| compound | symmetry | theory | result |
|---|---|---|---|
| YKI3 | P63/m, hexagonal | r²SCAN+rVV10 | average volume per atom 40.1 Å^3/atom |
| Ca2NiSe | Cmcm | r²SCAN | average volume per atom 24.8 Å^3/atom |
| Hg3OI | P-1, triclinic | r²SCAN+rVV10 | net magnetization 0.00 μ_B/atom |
| NbKB2O6 | Cc, monoclinic | r²SCAN, of the electrons alone, at long wavelengths | Δn 0.092; n 1.806 |
| PtPdMgLi | F-43m, cubic | r²SCAN | average volume per atom 14.2 Å^3/atom |
| OsMoBaP2 | I-4m2, tetragonal | isotropic Eliashberg theory in PBEsol | superconducting critical temperature Tc from the isotropic Eliashberg equations 2.0 K |
| HfH | P42/mmc, tetragonal | r²SCAN | volumetric mass density 12.09 g cm⁻³; energy relative to competing phases -14 meV atom⁻¹; DOS(EF) 0.35 per eV per atom |
| ZrTe5 | Cmcm | r²SCAN+rVV10 | net magnetization 0.00 μ_B/atom |